{"formula": "amorphous form of InGaZnO4", "case": "O atom (bonded to 2 Ga and 1 Zn; 3.78 Å from the defect) at interstitial H (charge -1; as a hydroxyl; nearest metals Zn at 2.3 Å, In at 2.4 Å, Zn at 2.4 Å, Zn at 2.5 Å and Zn at 2.8 Å)", "xc": "r2SCAN", "remark": "not checked against measurements; a learned potential made the glass; it may ionize in a larger cell; metals trap two of the electrons, and in HSE06 such forms are almost never as stable as charge +1; includes a lasting rearrangement of the glass; without the cell's charged background, about 0.2 eV higher per unit of positive charge; with the core hole its sign may differ", "O 1s XPS binding energy shift (initial-state approximation) referenced to the mean of all O sites in the defect-free film [eV]": 0.87, "O 1s BE shift (initial state only, same atom, defective minus pristine) [eV]": 0.18}